Computed values

crystal  space group  case  functional  remark  result
SrCaMg₄In₂O₂  P4/mmm  (1,1) superlattice  DFT-r2SCAN  -  calculated density 4.130 g cm⁻³; mean nearest-neighbour distance 2.464 Å; unit-cell parameter a 4.477 Å; c-axis lattice parameter 9.761 Å; average bond length from Ca to its 2 closest atoms 2.348 Å; average bond length from Sr to its 2 closest atoms 2.533 Å
ZrPdPtGe₂  I4̄m2  -  BEEF-vdW  -  formation enthalpy -0.49 eV atom⁻¹
Mn₂VSi  F4̄3m  -  HSE03  doubtful  mean density of states in a window of roughly ±0.4 eV centred on E_F 0.281 states/eV per atom; degree of spin polarisation around E_F -76.95 %; largest local magnetic moment (spin contribution) 3.554 Bohr magnetons
NbMoIr₂Co₄  C2  (2,2) superlattice  DFT-r2SCAN  -  calculated density 13.02 g cm⁻³; mean nearest-neighbour distance 2.553 Å; unit-cell parameter a 9.214 Å; lattice parameter b 5.253 Å; c-axis lattice parameter 8.527 Å; angle β between the conventional lattice vectors a and c 90.01 degrees
Ca2Mg2TaNbN6  C2  1 + 1 superlattice  PET-MAD-S 1.6 (machine-learned potential)  -  Hill shear modulus 60.36 GPa; Young's modulus E in the Hill approximation 156.9 GPa; highest Γ-point phonon frequency of the simulation cell 806.3 1/cm; VRH Poisson's ratio 0.300; polycrystalline longitudinal sound velocity 6.628 km s⁻¹; aggregate shear-wave velocity V_S 3.542 km s⁻¹
In4SeS  Amm2  -  PET-MAD-S 1.6 (machine-learned potential)  -  volume 25.9 A^3/atom
LaZr₂Si  Cmcm  -  HISS  -  calculated electronic band gap 0.00 eV
La₂Ni₄InPb  P2/m  (2,2) superlattice  DFT-r2SCAN  -  mean density of states in a window of roughly ±0.4 eV centred on E_F 0.693 states/eV per atom
LaMn₂  Fd3̄m  -  DFT-PBEsol  not the ground state  calculated density 8.271 g cm⁻³; mean nearest-neighbour distance 2.754 Å; unit-cell parameter a 7.365 Å; average bond length from La to its 16 closest atoms 3.087 Å
SrAgBiS3  P21/m  -  SevenNet-0+D3(BJ) (machine-learned potential)  -  formation enthalpy -0.98 eV atom⁻¹
MgCdScN  P2/m  (3,3) superlattice  DFT-PBEsol  -  mean density of states in a window of roughly ±0.4 eV centred on E_F 0.721 states/eV per atom
ordered RhAl₀.₅Ga₀.₅  Fm3̄m  (1,1) superlattice  DFT-r2SCAN  -  formation enthalpy -0.95 eV atom⁻¹